First-principles data

At the r2SCAN level, an O atom (neighbours Ga at 2.04 Å (which has 5 O), In at 2.08 Å (5 O), Zn at 2.17 Å (5 O), In at 2.21 Å (5 O); 3.84 Å from the defect) at an O vacancy holding one H (charge +1; as H on metal; the missing O was bonded to 2 In and 1 Ga; nearest metals Ga at 1.9 Å, In at 2.3 Å, In at 2.6 Å, Zn at 2.8 Å and In at 3.1 Å) in InGaZnO4 (amorphous, quench rate = 270 K/ps) (remark: not checked against measurements; a learned potential made the glass; without the cell's charged background, about 0.2 eV higher per unit of positive charge; with the core hole its sign may differ) shows an initial-state O 1s binding-energy shift (relative to its element's mean in the defect-free film) of 0.19 eV and an initial-state O 1s binding-energy shift (relative to the same atom without the defect) of 0.45 eV.